Compound & Space group & System & Functional & Isotropic Eliashberg Tc [K] & measured \\
\hline
rock-salt tantalum carbide & - & - & isotropic Eliashberg theory in PBEsol & 7.4 & superconducting temperature 9.7 K \\
TbPd2Cu3 & P6/mmm & - & isotropic Eliashberg theory in r2SCAN & 0.0 & - \\
tetragonal Ti4GaAl5 & P4/m & spin-orbit: if heavy & isotropic Eliashberg theory in r2SCAN & 0.0 & - \\
KCo2P2 & I4/mmm & - & isotropic Eliashberg theory in PBEsol & 0.0 & - \\
monoclinic SrCu3As2 & C2/m & - & isotropic Eliashberg theory in r2SCAN & 0.3 & - \\
MnP-type nickel monosilicide & Pnma & - & isotropic Eliashberg theory in r2SCAN & 0.0 & - \\
tetragonal CuAl5 & P4/mmm & - & isotropic Eliashberg theory in r2SCAN & 0.3 & - \\
tetragonal YMg2In3 & P4/mmm & spin-orbit: if heavy & isotropic Eliashberg theory in r2SCAN & 0.2 & - \\